Calculated properties

At the PBEsol level, the Fe_Pt defect (site 3 of 3) in PuPt₅ in #8 (site fraction 1/30) shows a density of states within about 0.4 eV of the Fermi level of 1.688 states/eV per atom, a spin polarisation near the Fermi level of -0.21 %, a net spin moment of the cell of 3.258 μB and a largest spin moment on one atom of 4.424 μB.
At the SOGGA11 level, the Au_Sn defect in Ti₃Sn in #221 (site fraction 1/8) shows a density of states within about 0.4 eV of the Fermi level of 1.459 states/eV per atom.
According to HSE06, WCr3 in Fm-3m (remark: doubtful) has a density of states within about 0.4 eV of the Fermi level of 0.395 states/eV per atom.
At the r²SCAN+SOC level, Rh₃Sn in #221 shows a density of states within about 0.4 eV of the Fermi level of 0.987 states/eV per atom.
At the r²SCAN+rVV10 level, Co₃Sn₂ in #166 shows a density of states within about 0.4 eV of the Fermi level of 0.565 states/eV per atom, a spin polarisation near the Fermi level of -36.16 % and a largest spin moment on one atom of 1.615 μB.
According to r²SCAN, BaMgAl in #129 has a density of states within about 0.4 eV of the Fermi level of 0.710 states/eV per atom.
At the LAK level, Pt₂Ni₃GeSi₃ in #38 shows a density of states within about 0.4 eV of the Fermi level of 0.370 states/eV per atom.
At the HISS level, the Ti_In⁰ defect in Hf₉TiIn₂ in #123 (24 atoms per supercell) shows a density of states within about 0.4 eV of the Fermi level of 0.838 states/eV per atom.
At the optB88-vdW level, Rb₂CoS₂ in #72 (remark: not the ground state) shows a density of states within about 0.4 eV of the Fermi level of 0.634 states/eV per atom, a spin polarisation near the Fermi level of -72.12 % and a largest spin moment on one atom of 2.157 μB.
According to vdW-DF2, BaFeCoP₂ in #119 has a density of states within about 0.4 eV of the Fermi level of 0.686 states/eV per atom.
According to r²SCAN, the Au_Zn⁰ defect in Y₂AuZn in #123 (32 atoms per supercell) has a density of states within about 0.4 eV of the Fermi level of 0.603 states/eV per atom.
According to r²SCAN, the Srᵢ⁰ defect in Sr₂CaAg₂Al₇ in #12 (36 atoms per supercell) has a density of states within about 0.4 eV of the Fermi level of 0.365 states/eV per atom.
At the TM level, Ta₂TiO₆ in #136 shows a density of states within about 0.4 eV of the Fermi level of 0.454 states/eV per atom, a spin polarisation near the Fermi level of 20.42 % and a largest spin moment on one atom of 0.907 μB.
According to optB88-vdW, the Sc_Ti defect in TiW₆ in #166 (site fraction 1/4) has a density of states within about 0.4 eV of the Fermi level of 0.508 states/eV per atom.
At the vdW-DF3-opt2 level, the Pt_Si defect in β1-trinickel silicide (site fraction 1/8) shows a density of states within about 0.4 eV of the Fermi level of 0.919 states/eV per atom.
At the PBEsol level, the V_Ni⁰ defect in Zr₂Fe₃Ni in #194 (36 atoms per supercell) (remark: doubtful) shows a density of states within about 0.4 eV of the Fermi level of 1.034 states/eV per atom, a net spin moment of the cell of 0.000 μB and a largest spin moment on one atom of 1.500 μB.
At the LDA level, Pd₁₆Al₁₅Ga in #225 shows a density of states within about 0.4 eV of the Fermi level of 0.334 states/eV per atom.
According to r²SCAN+SOC, LaYPS in #160 has a density of states within about 0.4 eV of the Fermi level of 0.347 states/eV per atom.
At the r²SCAN level, Hf₃ZrN in #221 shows a density of states within about 0.4 eV of the Fermi level of 0.803 states/eV per atom.
According to PBEsol, Nb₃Cu in #129 has a density of states within about 0.4 eV of the Fermi level of 0.857 states/eV per atom.
According to r²SCAN, the Hᵢ⁰ defect in ScRhIn₅ in #123 (28 atoms per supercell) has a density of states within about 0.4 eV of the Fermi level of 0.318 states/eV per atom.
According to HSE06, the Ni_Cu defect in Ti₂CoCu in #225 (site fraction 1/8) has a density of states within about 0.4 eV of the Fermi level of 0.676 states/eV per atom.
At the PBEsol level, a neutral Ge-on-Ga antisite in Mn4GaGe3 in R3 (32-atom cell) shows a density of states within about 0.4 eV of the Fermi level of 0.757 states/eV per atom, a spin polarisation near the Fermi level of -0.57 %, a net spin moment of the cell of 27.35 μB and a largest spin moment on one atom of 1.923 μB.
According to PBEsol, Y4Ir3Au in P4/mmm has a density of states within about 0.4 eV of the Fermi level of 0.477 states/eV per atom.